DFT results

monoclinic ZrO2 (P21/c), Se on O's site, charge -1, spin 1/2, on the O site with 3 Zr at a mean 2.09 Å, about C1 symmetry, nucleus: Zr with 6 O at 2.14 to 2.27 Å and 1 Se at 2.49 Å, with the most spin / HSE (remark: hardly checked against measurements for such a metal; much of the isotropic part may be the PAW potential's error; the isotropic part is numerically unsure by about 3 MHz; the orbital term is left out, and may be large; the isotropic part lacks core polarization) / ⁹¹Zr hyperfine interaction tensor eigenvalue closest to zero 39.4 MHz / ⁹¹Zr hyperfine interaction tensor eigenvalue of second-largest magnitude 56.6 MHz / ⁹¹Zr principal hyperfine coupling constant of largest magnitude 78.9 MHz
wurtzite AlN (P63mc), Si on Al's site next to Zr on Al's site, charge 0, spin 1, about C1 symmetry, nucleus: Zr with 5 N at 2.12 to 2.67 Å, part of the defect and with the most spin / HSE (remark: hardly checked against measurements for such a metal; much of the isotropic part may be the PAW potential's error; the isotropic part is numerically unsure by about 3 MHz; the orbital term is left out, and may be large; the isotropic part lacks core polarization) / ⁹¹Zr hyperfine interaction tensor eigenvalue closest to zero 53.4 MHz / ⁹¹Zr hyperfine interaction tensor eigenvalue of second-largest magnitude 70.4 MHz / ⁹¹Zr principal hyperfine coupling constant of largest magnitude 73.9 MHz
zircon (ZrSiO4), V_O–V_O center, charge +1, spin 1/2, about C2v symmetry, nucleus: Zr with 6 O at 2.11 to 2.23 Å, 2.95 Å from the atom with the most spin / HSE (remark: hardly checked against measurements for such a metal; much of the isotropic part may be the PAW potential's error; the isotropic part is numerically unsure by about 3 MHz; the orbital term is left out, and may be large; the isotropic part lacks core polarization) / ⁹¹Zr hyperfine interaction tensor eigenvalue closest to zero 23.9 MHz / ⁹¹Zr hyperfine interaction tensor eigenvalue of second-largest magnitude 33.0 MHz / ⁹¹Zr principal hyperfine coupling constant of largest magnitude 40.7 MHz
ferroelectric orthorhombic hafnium oxide, O_i–Zr_Hf center, charge +1, spin 1/2, about C1 symmetry, nucleus: Zr with 8 O at 2.05 to 2.30 Å, part of the defect, 2.2 Å from the atom with the most spin / HSE (remark: this charge is never the stable one; the isotropic part is numerically unsure by about 3 MHz; the electron may be partly the host's own; the isotropic part lacks core polarization) / ⁹¹Zr hyperfine interaction tensor eigenvalue closest to zero 4.81 MHz / ⁹¹Zr hyperfine interaction tensor eigenvalue of second-largest magnitude 5.00 MHz / ⁹¹Zr principal hyperfine coupling constant of largest magnitude 5.99 MHz
HfZrO4 (Pc), Sr on Hf's site next to Ta on Hf's site, polar orthorhombic phase, Hf and Zr in alternate (001) planes, charge 0, spin 1/2, about C1 symmetry, nucleus: Zr with 7 O at 2.01 to 2.33 Å, 2.1 Å from the atom with the most spin / HSE (remark: this charge is never the stable one; the isotropic part is numerically unsure by about 3 MHz; the isotropic part lacks core polarization) / ⁹¹Zr hyperfine interaction tensor eigenvalue closest to zero 13.6 MHz / ⁹¹Zr hyperfine interaction tensor eigenvalue of second-largest magnitude 14.8 MHz / ⁹¹Zr principal hyperfine coupling constant of largest magnitude 16.8 MHz